Calculated properties

compound	symmetry	theory	result
Na2BaS2	I4/mmm	WC	shear modulus (Hill average) 15.29 GPa; Young's modulus (Hill average) 40.55 GPa; elastic constant C11 79.72 GPa; elastic constant C12 13.55 GPa; elastic constant C13 20.07 GPa
Ta2Ag	P4/nmm	MACE-MPA-0 (machine-learned potential)	shear modulus (Hill average) 42.77 GPa; Young's modulus (Hill average) 115.4 GPa; elastic constant C11 198.0 GPa; elastic constant C12 148.3 GPa; elastic constant C13 106.4 GPa; elastic constant C33 119.0 GPa
Ga5P4Sb	R3m	GFN1-xTB (tight binding)	shear modulus (Hill average) 29.32 GPa; Young's modulus (Hill average) 76.59 GPa; elastic constant C11 107.6 GPa; elastic constant C12 51.66 GPa; elastic constant C13 36.00 GPa; elastic constant C33 130.1 GPa
RbNa2H3	Immm	PET-MAD-S 1.6 (machine-learned potential)	shear modulus (Hill average) 14.02 GPa; Young's modulus (Hill average) 32.95 GPa; Poisson's ratio (Hill average) 0.175; longitudinal speed of sound in a polycrystal 4.141 km/s; transverse speed of sound in a polycrystal 2.599 km/s; elastic Debye temperature 325.5 K
Sc3Ru2Ir	P4/mmm	SevenNet-0 (machine-learned potential)	shear modulus (Hill average) 39.99 GPa; Young's modulus (Hill average) 110.2 GPa; elastic constant C11 213.7 GPa; elastic constant C12 119.9 GPa; elastic constant C13 117.1 GPa; elastic constant C33 212.8 GPa
CuZrSn	P63mc	PET-OMat-S (machine-learned potential)	shear modulus (Hill average) 61.12 GPa; Young's modulus (Hill average) 152.8 GPa; elastic constant C11 187.7 GPa; elastic constant C12 72.81 GPa; elastic constant C13 65.13 GPa; elastic constant C33 143.9 GPa
Mg4SnSSe4	R3m	PET-MAD-S 1.6 (machine-learned potential)	shear modulus (Hill average) 41.75 GPa; Young's modulus (Hill average) 102.8 GPa; elastic constant C11 116.2 GPa; elastic constant C12 36.16 GPa; elastic constant C13 37.15 GPa; elastic constant C33 121.5 GPa
Y3RuAl3Si2	P-62m	SevenNet-0 (machine-learned potential)	shear modulus (Hill average) 25.44 GPa; Young's modulus (Hill average) 69.81 GPa; elastic constant C11 110.2 GPa; elastic constant C12 75.43 GPa; elastic constant C13 76.90 GPa; elastic constant C33 150.1 GPa